First-principles data

crystal  symmetry  case  method  remark  electron affinity (EA) [eV]  lab value
scheelite-type ScVO4  I41/a  (001) surface, 7.9 Å film  r2SCAN+D3(BJ)-ATM  -  5.37  -
LiH2N  -  sheet  v2-sregTM  -  1.36  -
Pt₃Se₄Te₂  Cm  2D slab, 1 layer  HSE06+D3(BJ)  doubtful  3.82  -
Ca₂PbSnO₆  -  (010)-cut slab, about 12 Å thick (on the ordered crystal's own axes), with S for the outermost O  vdW-DF2  -  5.85  -
KAs(001) slab  P2₁2₁2₁  5.8 Å film  WC  -  0.49  -
B₂PAs(110) slab  I-42d  9.8 Å film  DFT-HSE06  -  4.68  -
Al₅P₂As₃(100) slab  C2  13.3 Å film  DFT-HSE06  -  4.44  -
Be2HgZn3S6  C2  (100) surface, 11.1 Å film  DFT (LDA)  -  4.09  -
BaTiO₃(001) slab  C2/m  12.1 Å film  DFT-r2SCAN  -  2.50  BaTiO3 (P4mm): electron affinity = 3.82 eV
LiSnBr3  R3c  (11-20) surface, 3.6 Å film  DFT-PBEsol  -  3.02  -
beta-RbSiH₃(010) slab  -  13.4 Å film  DFT-HSE06  -  1.28  -
Pb₅SSe₃Te(010) slab  Cm  4.3 Å film  DFT (LDA)  -  3.64  -